Within r2SCAN+rVV10, BaHfSeS2 (space group P212121) is found to have a volume of 25.4 Å³/atom.